Computed values

LDA run on RuCoNi (I4mm) (remark: doubtful) finished: net magnetic moment μ = 0.00 μB per atom
r2SCAN run on tetragonal Al₂TiLa₃O₉ (P4/mmm) finished: net magnetic moment μ = 0.05 μB per atom
PBE+D3(BJ) run on monoclinic V₂Mo₂S₇Se (Pm), -3% [001] uniaxial strain, lateral dimensions fixed finished: net magnetic moment μ = 0.11 μB per atom
PBEsol run on L12 Pd₃Fe (Pm3̄m) finished: net magnetic moment μ = 1.08 μB per atom [experiment: saturation moment per atom = 0.975 μB (Cu3Au type (L1_2))]
PBEsol run on orthorhombic CoMn₇ (Cmmm) finished: net magnetic moment μ = 1.17 μB per atom
PBE run on TiVO4 (I-4m2), at 4 GPa finished: net magnetic moment μ = 0.17 μB per atom
r2SCAN run on VS2, sheet, +2.4% biaxial strain in its plane (remark: doubtful: the cells may be in different spin or electronic states, so their differences needn't come from the stated change) finished: net magnetic moment μ = 0.33 μB per atom
PBE run on tetragonal PdFe₆Mn (P4/mmm) finished: net magnetic moment μ = 2.27 μB per atom